Computed values

Task: estimate the HSE result for Ag on Al's site in wurtzite AlN (P63mc) (charge -1, spin 1/2, about C3v symmetry, nucleus: Al with 4 N at 1.89 to 1.91 Å, 7.09 Å from the atom with the most spin) (remark: the isotropic part lacks core polarization).
Answer: smallest-magnitude principal component of A(²⁷Al) 5.79 MHz, intermediate-magnitude principal component of A(²⁷Al) 5.79 MHz and ²⁷Al principal hyperfine constant A<sub>ii</sub> (largest in magnitude) 8.84 MHz

Task: estimate the harmonic transition-state theory on RPBE//rev-vdW-DF2 result for the reaction Ru(C2H5)Cp(CO)2* → Ru(C2H4)Cp(CO)2* + H* on Ru(10-15) precovered with 8.9 NH per nm² (1.69 nm² cell) (remark: may be too fast, as any rise to the separated fragments isn't counted; the reactant is unbound in this method, so this means little).
Answer: log₁₀ of the forward rate constant k<sub>f</sub> (s⁻¹) at 200 °C 3.7, log₁₀ of the forward rate constant k<sub>f</sub> (s⁻¹) at 300 °C 5.2 and log₁₀ of the forward rate constant k<sub>f</sub> (s⁻¹) at 400 °C 6.3

Q: What does r²SCAN give for the 13 non-hydroxyl O atoms (those within 4 Å of the defect) at interstitial H (charge +1; as a hydroxyl; nearest metals Ga at 2.4 Å, In at 2.6 Å, Ga at 2.7 Å, Ga at 2.7 Å and In at 3.2 Å) in amorphous InGaZnO_x (In/Ga/Zn molar ratio 3/2/1) (remark: not checked against measurements; a learned potential made the glass; without the cell's charged background, about 0.2 eV higher per unit of positive charge)?
A: The initial-state ⟨E<sub>B</sub>(defect) − E<sub>B</sub>(no defect)⟩ for the O 1s level of the same atoms is 0.16 eV.

Task: estimate the LDA result for LaLuO<sub>3</sub> perovskite ((111) film at 0% biaxial strain, space group Pnma, pseudocubic axes a ≤ b ≤ c) (remark: the same calculation in PBEsol on the r2SCAN+rVV10 structure missed its lab check).
Answer: clamped-ion permittivity ε<sub>∞</sub>,a 4.74, high-frequency dielectric constant along b 4.74 and optical permittivity ε<sub>∞</sub> along c 4.53

Task: estimate the RPBE on rescaled r2SCAN geometries result for a free-standing 1.18 nm thick (100) film of ScAl (Pm-3m) (7 atomic layers, both faces Al-terminated) (remark: not checked against measurements).
Answer: formation energy per atom relative to the bulk compound at 0 K (chemical potential of excess atoms taken from aluminum metal) 0.214 eV per atom and E<sub>excess</sub>/A<sub>nominal</sub> at 0 K (surplus atoms vs. metallic Al) 1.03 J/m²

Q: What does rev-vdW-DF2//r2SCAN+rVV10 give for the reaction O-SiH2I* + H2O2 → O-SiHI(OH)* + H2O (oxidant's insertion; following O-H* + SiH2I2 → O-SiH2I* + HI; the grafted Si is bonded to one O of the surface) on α-cristobalite SiO2(101) with 4.9 single silanols per nm² (1.63 nm² cell) (remark: not checked against measurements; a lower path may exist; other bonds change too)?
A: The E<sub>act</sub> (adsorbed reactants → TS) is 0.38 eV, the transition-state energy relative to the separated reactants is -0.29 eV, the reverse barrier height measured from the adsorbed product state is 5.09 eV and the effective barrier with desorption included (largest climb from any state to a later one along the reaction path) is 1.38 eV.

Task: estimate the r²SCAN result for a Zn atom (bonded to 4 O; 3.10 Å from the defect) at interstitial H (charge -1; as H on metal; nearest metals Zn at 1.6 Å, Zn at 1.7 Å, Zn at 2.9 Å, Zn at 3.1 Å and Zn at 3.2 Å) in amorphous InGaZnO_x (In/Ga/Zn molar ratio 1/3/6) (remark: not checked against measurements; a learned potential made the glass; usually not the lowest form at this charge; includes a lasting rearrangement of the glass; without the cell's charged background, about 0.2 eV higher per unit of positive charge; with the core hole its sign may differ).
Answer: initial-state Zn 1s core-level shift (CLS) from the mean Zn binding energy in the defect-free film 0.03 eV and initial-state Zn 1s core-level binding energy shift relative to the same atom in the defect-free structure 0.00 eV

Task: estimate the ωB97M-V/SMD//B3LYP-D4 result for the second saddle point along the reaction coordinate for Ge–Si cleavage by OH⁻ in water (SiGe modeled as a Ge(SiH<sub>3</sub>)(OH)F-SiH<sub>3</sub> cluster) (3 further explicit waters, etchant at 1 mol/L, associative path; at this point: Ge-Si breaks).
Answer: Ge-Si Wiberg bond order (bond to the leaving group) 0.08, IAO net charge q(Ge) of the central atom 1.35 e and charge of the departing Si atom in the intrinsic atomic orbital basis -0.29 e

Task: estimate the ωB97M-V/C-PCM//B3LYP-D4 with no outer waters result for [Zr(OH)<sub>2</sub>(H<sub>2</sub>O)<sub>6</sub>]²⁺ + C<sub>6</sub>H<sub>6</sub>O ⇌ [Zr(C<sub>6</sub>H<sub>5</sub>O)(OH)(H<sub>2</sub>O)<sub>6</sub>]²⁺ + H<sub>2</sub>O in water (ligand, in any protonation state: phenolate) (remark: not checked against measurements, and ωB97M-V/SMD's mean absolute error on binding constants is 9.3 log units).
Answer: logarithmic equilibrium constant log K at 25 °C 1.6

Q: What does r²SCAN give for an O atom (bonded to 1 In and 2 Zn; 4.00 Å from the defect) at interstitial H (charge +1; as a hydroxyl; nearest metals Ga at 2.5 Å, In at 2.6 Å, In at 2.6 Å, In at 2.9 Å and In at 3.1 Å) in amorphous InGaZnO_x (In/Ga/Zn molar ratio 5/1/3) (remark: such values missed their lab check; a learned potential made the glass)?
A: The ¹⁷O C_Q is 4.41 MHz and the electric-field-gradient (EFG) asymmetry η is 0.33.

Q: What does transition-state theory with Eckart tunneling on PBE0-D3(BJ)//ωB97X-D3(BJ) give for the protolytic elimination of HCl from MoO(CH<sub>3</sub>O)<sub>3</sub>Cl + CH<sub>3</sub>OH to form MoO(CH<sub>3</sub>O)<sub>4</sub> in the gas phase (remark: the same calculation in ωB97M-V missed its lab check on rates)?
A: The log10 rate constant (cm3 molecule-1 s-1, 100 °C, high-P limit) is -15.8, the log10 rate constant (cm3 molecule-1 s-1, 200 °C, high-P limit) is -15.5, the log10 rate constant (cm3 molecule-1 s-1, 300 °C, high-P limit) is -15.4 and the log10 rate constant (cm3 molecule-1 s-1, 400 °C, high-P limit) is -15.3.

Q: What does r²SCAN give for diffusion of the pair of substitutional W and a vacancy on Al sites along the Σ5 (310)[001] symmetric tilt grain boundary in L12 Al3Sc (remark: not checked against measurements)?
A: The migration energy barrier in the [001] direction is 3.05 eV, the migration energy barrier in the [1-30] direction is 4.43 eV, the lowest-direction migration energy relative to bulk is 0.72 eV and the migration barrier in the easiest direction minus the bulk's, plus the segregation energy is -1.86 eV.

Q: What does DD-r2SCAN give for the complex formed by an Al atom occupying a Si lattice site and a C atom occupying a N lattice site in beta-silicon nitride (P6<sub>3</sub>/m, hexagonal) (in its lowest form at each charge) (remark: the pair may not be bound; not checked against measurements)?
A: The charge-state -1 relaxation volume, Fermi level pinned to the valence band edge is 8.4 Å³ and the trace of the relaxation volume tensor for q = -1, E<sub>F</sub> at the CBM is 6.1 Å³.

Task: estimate the PBEsol ΔSCF on HSE06 geometries result for an O atom (bonded to 1 Si at 1.66 Å and 1 Al at 1.70 Å with an angle of 148°; 3.3 Å from the defect's centre; 1.2 Å into the amorphous Al2SiO5 from the interface at the N face (000-1) of GaN) at an N dangling bond (backed by three Ga) with O in place of the N (charge 0; 1.2 Å into the GaN from the interface at the N face (000-1) of GaN) in a stack of Al<sub>2</sub>SiO<sub>5</sub>/GaN(0001) interface (remark: atoms' shifts narrowly missed their lab check; one small model of the interface).
Answer: O 1s BE shift vs. the same atom without the defect -0.08 eV, initial-state O 1s binding energy shift relative to the same atom in the defect-free structure -0.12 eV and final-state component of the O 1s CLS vs. the same atom in the defect-free cell 0.04 eV

Q: What does r²SCAN give for an Ir atom occupying a Ga lattice site in corundum-type gallium(III) oxide (remark: the spin is unsure)?
A: The N<sub>unpaired</sub> (q = +3) is 3, the N<sub>unpaired</sub> (q = +2) is 2, the N<sub>unpaired</sub> (q = +1) is 1, the N<sub>unpaired</sub> (q = 0) is 0.0, the local magnetic moment on the Ir atom in charge state +3, within its PAW sphere is 1.48 μ_B and the local magnetic moment on the Ir atom in charge state +2, within its PAW sphere is 1.16 μ_B.

Task: estimate the HSE result for the complex formed by a N atom occupying an O lattice site and a Zn atom occupying an Al lattice site in alpha-aluminum oxide (charge -1, spin 1/2, about C1 symmetry, nucleus: Al with 5 O at 1.87 to 1.98 Å and 1 N at 1.88 Å, 1.88 Å from the atom with the most spin).
Answer: quadrupole coupling constant C<sub>Q</sub>(²⁷Al) -6.19 MHz, EFG asymmetry (V<sub>xx</sub> − V<sub>yy</sub>)/V<sub>zz</sub> 0.36, spin density integrated over the atom's Voronoi cell 0.002 electrons, local s-channel spin population (PAW-sphere projection) -0.003 electrons, N<sub>p</sub>↑ − N<sub>p</sub>↓ in the atom's PAW sphere -0.003 electrons and N<sub>d</sub>↑ − N<sub>d</sub>↓ in the atom's PAW sphere 0.002 electrons